First-principles data

r2SCAN+D3(BJ) run on MgWO4 (C2/c), sheet, 1 layer finished: heat of formation = -2.56 eV per atom
DFT-PBEsol run on ScNbGe (I4/mmm) finished: heat of formation = -0.69 eV per atom
SCAN+rVV10 run on intermetallic CaMg4Pd2 (P42/mnm) (remark: doubtful: it includes the strain energy of another functional's geometry) finished: heat of formation = -0.54 eV per atom
DFT-r2SCAN run on intermetallic K4Zn2PbSn (Amm2) finished: heat of formation = -0.24 eV per atom